vdW-DF2 run on TiCl4 adsorbed on the clean IrO2(110) surface, molecular adsorption, coverage 0.83 nm⁻² (remark: partly dissociated, with a bond stretched by over 18%; the thin slab distorts; at best metastable, as a reacted form is lower in r2SCAN+rVV10) finished: shortest bond from adsorbate Ti to surface Ir = 2.56 Å
r2SCAN+rVV10 run on Ti(OMe)4 adsorbed on bare Ir(111), molecular adsorption, coverage 0.98 nm⁻² finished: shortest bond from adsorbate Ti to surface Ir = 2.43 Å, shortest bond from adsorbate O to surface Ir = 2.09 Å, largest change in Ti-O bond length on adsorption = 0.230 Å, largest change in C-O bond length on adsorption = 0.019 Å